Crystal, Space group, Theory, Result
Ba₂ZrTcO₆, Fm-3m, DFT (r2SCAN), average partial charge on barium by Bader partitioning 1.58 e; average partial charge on zirconium by Bader partitioning 2.60 e; average partial charge on technetium by Bader partitioning 2.12 e; average partial charge on oxygen by Bader partitioning -1.31 e
LaAu₂Ga₂, P4/nmm, DFT (r2SCAN), average partial charge on lanthanum by Bader partitioning 1.65 e; average partial charge on gold by Bader partitioning -1.14 e; average partial charge on gallium by Bader partitioning 0.31 e
CoPO3F·3H2O, P-1, r²SCAN+U+rVV10, average partial charge on cobalt by Bader partitioning 1.49 e; average partial charge on hydrogen by Bader partitioning 0.64 e; average partial charge on phosphorus by Bader partitioning 3.88 e; average partial charge on oxygen by Bader partitioning -1.39 e; average partial charge on fluorine by Bader partitioning -0.85 e
RbTlI₂, P4/mmm, r²SCAN+rVV10, average partial charge on rubidium by Bader partitioning 0.81 e; average partial charge on thallium by Bader partitioning 0.61 e; average partial charge on iodine by Bader partitioning -0.71 e
Ag₃Zn, P6₃/mmc, DFT (r2SCAN), average partial charge on silver by Bader partitioning -0.11 e; average partial charge on zinc by Bader partitioning 0.33 e
FeBeSi, I4mm, DFT (r2SCAN), average partial charge on iron by Bader partitioning -1.29 e; average partial charge on beryllium by Bader partitioning 1.58 e; average partial charge on silicon by Bader partitioning -0.29 e
C₂₈H₂₂Cl₂N₄O₈Re₂, P-1, r²SCAN+rVV10, average partial charge on nitrogen by Bader partitioning -1.30 e; average partial charge on hydrogen by Bader partitioning 0.09 e; average partial charge on rhenium by Bader partitioning 1.56 e; average partial charge on carbon by Bader partitioning 0.39 e; average partial charge on oxygen by Bader partitioning -1.19 e; average partial charge on chlorine by Bader partitioning -0.68 e
Co₂IO₆, P2/m, r²SCAN+U, average partial charge on cobalt by Bader partitioning 1.62 e; average partial charge on iodine by Bader partitioning 3.59 e; average partial charge on oxygen by Bader partitioning -1.14 e
AlB2-type YbB₂, -, DFT (r2SCAN), average partial charge on ytterbium by Bader partitioning 1.45 e; average partial charge on boron by Bader partitioning -0.73 e
TaV3Mo8, Cmmm, DFT (r2SCAN), average partial charge on tantalum by Bader partitioning 0.60 e; average partial charge on vanadium by Bader partitioning 0.55 e; average partial charge on molybdenum by Bader partitioning -0.28 e
AgAsP₂Se₆, R-3, r²SCAN+rVV10, average partial charge on silver by Bader partitioning 0.37 e; average partial charge on arsenic by Bader partitioning 0.66 e; average partial charge on phosphorus by Bader partitioning 0.41 e; average partial charge on selenium by Bader partitioning -0.31 e
Sr3Mg2Cu4, C2/m, DFT (r2SCAN), average partial charge on strontium by Bader partitioning 1.24 e; average partial charge on magnesium by Bader partitioning 1.04 e; average partial charge on copper by Bader partitioning -1.45 e
Sc3Ag4Si4, Immm, DFT (r2SCAN), average partial charge on scandium by Bader partitioning 1.61 e; average partial charge on silver by Bader partitioning -0.68 e; average partial charge on silicon by Bader partitioning -0.52 e
Li2Sr8B20O36(B2O5)(OH)2, P-1, DFT (r2SCAN), average partial charge on lithium by Bader partitioning 0.90 e; average partial charge on strontium by Bader partitioning 1.69 e; average partial charge on hydrogen by Bader partitioning 0.56 e; average partial charge on boron by Bader partitioning 2.43 e; average partial charge on oxygen by Bader partitioning -1.62 e
KSb₃O₄Cl₂, Amm2, DFT (r2SCAN), average partial charge on potassium by Bader partitioning 0.84 e; average partial charge on antimony by Bader partitioning 1.95 e; average partial charge on oxygen by Bader partitioning -1.29 e; average partial charge on chlorine by Bader partitioning -0.77 e
Li2Nd2Ge3, Cmcm, DFT (r2SCAN), average partial charge on lithium by Bader partitioning 0.83 e; average partial charge on neodymium by Bader partitioning 1.42 e; average partial charge on germanium by Bader partitioning -1.50 e
Rb₂Li₂USe₄, C2/m, r²SCAN+rVV10, average partial charge on rubidium by Bader partitioning 0.80 e; average partial charge on lithium by Bader partitioning 0.87 e; average partial charge on uranium by Bader partitioning 1.99 e; average partial charge on selenium by Bader partitioning -1.33 e
Sc₅Cu₄Ga, P4/mmm, DFT (r2SCAN), average partial charge on scandium by Bader partitioning 1.48 e; average partial charge on copper by Bader partitioning -1.49 e; average partial charge on gallium by Bader partitioning -1.43 e
Hf₂Ni₂Ir, P4/mbm, DFT (r2SCAN), average partial charge on hafnium by Bader partitioning 1.69 e; average partial charge on nickel by Bader partitioning -0.98 e; average partial charge on iridium by Bader partitioning -1.43 e
Tl₂BaNp₃O₁₂, C2/m, r²SCAN+U, average partial charge on thallium by Bader partitioning 0.86 e; average partial charge on barium by Bader partitioning 1.65 e; average partial charge on neptunium by Bader partitioning 2.93 e; average partial charge on oxygen by Bader partitioning -1.01 e
C₇H₁₃N₅, P-1, r²SCAN+rVV10, average partial charge on carbon by Bader partitioning 0.26 e; average partial charge on hydrogen by Bader partitioning 0.09 e; average partial charge on nitrogen by Bader partitioning -0.59 e
Cd₄Te₃Se, Pmm2, r²SCAN+rVV10, average partial charge on cadmium by Bader partitioning 0.66 e; average partial charge on tellurium by Bader partitioning -0.61 e; average partial charge on selenium by Bader partitioning -0.81 e
Sr3Ni2As3, Cmcm, DFT (r2SCAN), average partial charge on strontium by Bader partitioning 1.37 e; average partial charge on nickel by Bader partitioning -0.35 e; average partial charge on arsenic by Bader partitioning -1.14 e
Bi₄GeS₇, Cm, r²SCAN+rVV10, average partial charge on bismuth by Bader partitioning 1.36 e; average partial charge on germanium by Bader partitioning 0.94 e; average partial charge on sulfur by Bader partitioning -0.91 e
BaMn2As2, I4/mmm, DFT (r2SCAN), average partial charge on barium by Bader partitioning 1.38 e; average partial charge on manganese by Bader partitioning 0.77 e; average partial charge on arsenic by Bader partitioning -1.46 e
Pd4CuSb2, P4/mmm, DFT (r2SCAN), average partial charge on palladium by Bader partitioning -0.31 e; average partial charge on copper by Bader partitioning 0.26 e; average partial charge on antimony by Bader partitioning 0.50 e
Hf₂Co₂Zn₃, C2/m, DFT (r2SCAN), average partial charge on hafnium by Bader partitioning 1.49 e; average partial charge on cobalt by Bader partitioning -1.05 e; average partial charge on zinc by Bader partitioning -0.29 e
Zr2VGa2, P4/mbm, DFT (r2SCAN), average partial charge on zirconium by Bader partitioning 1.33 e; average partial charge on vanadium by Bader partitioning 0.35 e; average partial charge on gallium by Bader partitioning -1.51 e
CsMgGaF6, Imma, DFT (r2SCAN), average partial charge on cesium by Bader partitioning 0.95 e; average partial charge on magnesium by Bader partitioning 1.80 e; average partial charge on gallium by Bader partitioning 2.22 e; average partial charge on fluorine by Bader partitioning -0.83 e
Zr₂CuZn₆, P-3m1, DFT (r2SCAN), average partial charge on zirconium by Bader partitioning 1.38 e; average partial charge on copper by Bader partitioning -0.43 e; average partial charge on zinc by Bader partitioning -0.39 e
SrGdAgTe₃, Cmcm, r²SCAN+rVV10, average partial charge on silver by Bader partitioning -0.03 e; average partial charge on strontium by Bader partitioning 1.51 e; average partial charge on gadolinium by Bader partitioning 1.75 e; average partial charge on tellurium by Bader partitioning -1.08 e
AgHgNiF6, C2/c, r²SCAN+U, average partial charge on silver by Bader partitioning 1.27 e; average partial charge on mercury by Bader partitioning 1.33 e; average partial charge on nickel by Bader partitioning 1.51 e; average partial charge on fluorine by Bader partitioning -0.69 e